Calculations on HfWV2O8 in Cmmm (spins alternating (001) planes) with LDA (remark: doubtful) yield a density of electronic states g(E) within roughly 0.4 eV on either side of the Fermi level of 0.682 states/eV per atom.

With TPSS, we obtain for tetragonal Al₂Ir in P4/mmm, tetragonal a density of electronic states g(E) within roughly 0.4 eV on either side of the Fermi level of 0.331 states/eV per atom.

With PBE, we obtain for C14 SrMg₂ (keeping the BaMg₂ lattice) a density of electronic states g(E) within roughly 0.4 eV on either side of the Fermi level of 0.729 states/eV per atom.

Calculations on monoclinic Au₂CuSn₃ in Cm, monoclinic (-1% biaxial strain parallel to (010)) with LDA (remark: doubtful) yield a density of electronic states g(E) within roughly 0.4 eV on either side of the Fermi level of 0.371 states/eV per atom.

Calculations on orthorhombic ordered NbW₀.₅Mo₀.₅S₄ in Pmm2, orthorhombic (+1% biaxial strain parallel to (010)) with GFN1-xTB (tight binding) (remark: doubtful: it relaxed to a cell whose proportions differ from the given one's by over 8%) yield a density of electronic states g(E) within roughly 0.4 eV on either side of the Fermi level of 0.511 states/eV per atom, a strain energy E_s of 2.123 meV atom⁻¹ and an average in-plane normal stress (+ tensile, − compressive) of 1.789 GPa.

With PBE, we obtain for trigonal PtSiCSn in P3m1, trigonal a density of electronic states g(E) within roughly 0.4 eV on either side of the Fermi level of 0.337 states/eV per atom.

Calculations on TaMo3S6Se2 in Pm (+1% biaxial strain in the (001) plane) with optB88-vdW (remark: doubtful) yield a density of electronic states g(E) within roughly 0.4 eV on either side of the Fermi level of 0.246 states/eV per atom.

Calculations on TaNbC in P3m1 (P3m1 order with 17% unlike pairs) with PBEsol yield a density of electronic states g(E) within roughly 0.4 eV on either side of the Fermi level of 0.379 states/eV per atom and an E − E(P3m1 order, 33% unlike pairs) of 0.902 meV atom⁻¹.

Calculations on ScMnCo in Amm2 (+1% biaxial strain in the (100) plane) with r2SCAN+rVV10 yield a density of electronic states g(E) within roughly 0.4 eV on either side of the Fermi level of 0.806 states/eV per atom, a spin polarization near the Fermi level of -19.94 % and a largest local spin magnetic moment μ_spin of 2.986 μ_B.

With optB86b-vdW, we obtain for trigonal NbSiC₂ in P3m1, trigonal a density of electronic states g(E) within roughly 0.4 eV on either side of the Fermi level of 0.225 states/eV per atom.

Calculations on monoclinic Co₂PtNiGe₈ in C2/m, monoclinic (+1.6% biaxial strain parallel to (001), zero out-of-plane strain) with PBEsol yield a density of electronic states g(E) within roughly 0.4 eV on either side of the Fermi level of 0.364 states/eV per atom, a strain energy E_s of 6.622 meV atom⁻¹ and an average in-plane normal stress (+ tensile, − compressive) of 4.311 GPa.

Calculations on monoclinic FeCo₂Pt in Cm, monoclinic with r2SCAN yield a density of electronic states g(E) within roughly 0.4 eV on either side of the Fermi level of 0.822 states/eV per atom, a spin polarization near the Fermi level of -67.30 % and a largest local spin magnetic moment μ_spin of 3.083 μ_B.

With LDA, we obtain for monoclinic Hf₃Nb₃CrN₇ in Cm, monoclinic (-0.75% biaxial strain parallel to (010)) a density of electronic states g(E) within roughly 0.4 eV on either side of the Fermi level of 0.324 states/eV per atom, a strain energy E_s of 2.139 meV atom⁻¹ and an average in-plane normal stress (+ tensile, − compressive) of -4.239 GPa.

Calculations on rhombohedral Mg₂LaNi₉ in R3̄m, rhombohedral (+0.5% biaxial strain parallel to (0001)) with optB88-vdW yield a density of electronic states g(E) within roughly 0.4 eV on either side of the Fermi level of 1.001 states/eV per atom and a largest local spin magnetic moment μ_spin of 0.223 μ_B.

With PBE, we obtain for monoclinic TiWCN in Cm, monoclinic a density of electronic states g(E) within roughly 0.4 eV on either side of the Fermi level of 0.409 states/eV per atom.

With rev-vdW-DF2, we obtain for trigonal ordered WSe₁.₂₅Te₀.₇₅ in P3m1, trigonal a density of electronic states g(E) within roughly 0.4 eV on either side of the Fermi level of 0.425 states/eV per atom.

With PBE, we obtain for Zr5HfCN5 in P3m1 (+3% uniaxial strain along [1-100]) a density of electronic states g(E) within roughly 0.4 eV on either side of the Fermi level of 0.298 states/eV per atom.

With LDA, we obtain for ZrNb5N6 in R32 a density of electronic states g(E) within roughly 0.4 eV on either side of the Fermi level of 0.277 states/eV per atom.

Calculations on hexagonal ordered Hf₀.₅Zr₀.₅N in P6̄m2, hexagonal with PBEsol yield a density of electronic states g(E) within roughly 0.4 eV on either side of the Fermi level of 0.262 states/eV per atom.

Calculations on trigonal Co₅Ni₃SiGe₃ in P3m1, trigonal (P = 8 GPa) with PBEsol yield a density of electronic states g(E) within roughly 0.4 eV on either side of the Fermi level of 0.803 states/eV per atom, a spin polarization near the Fermi level of -7.52 % and a largest local spin magnetic moment μ_spin of 0.332 μ_B.

Calculations on monoclinic PtNiAu₂ in P2/m, monoclinic (keeping the PtPdAu₂ lattice) with PBEsol (remark: doubtful) yield a density of electronic states g(E) within roughly 0.4 eV on either side of the Fermi level of 0.981 states/eV per atom and a spin polarization near the Fermi level of -27.87 %.

With PBEsol, we obtain for orthorhombic Ca₃Zn₄P₄ in Immm, orthorhombic a density of electronic states g(E) within roughly 0.4 eV on either side of the Fermi level of 0.172 states/eV per atom.

Calculations on monoclinic ordered NbAs₀.₅P₀.₅ in Pc, monoclinic with PBEsol yield a density of electronic states g(E) within roughly 0.4 eV on either side of the Fermi level of 0.262 states/eV per atom and a total energy with respect to the Cc-ordered phase of 13.17 meV atom⁻¹.

With PBEsol, we obtain for trigonal TaSiC₂ in P3m1, trigonal a density of electronic states g(E) within roughly 0.4 eV on either side of the Fermi level of 0.305 states/eV per atom.